Simulation summary

Zn₃S₂Se [P3m1], +3% biaxial strain in the (0001) plane, other dimensions held / PET-OMAD-S+D3(BJ) (machine-learned potential) / energy relative to the unstrained cell: 18.85 meV/atom / mean in-plane stress, positive in tension: 4.807 GPa
HfPtSi [Pnma] / rSCAN (remark: doubtful: it includes the strain energy of another functional's geometry) / formation energy: -1.17 eV per atom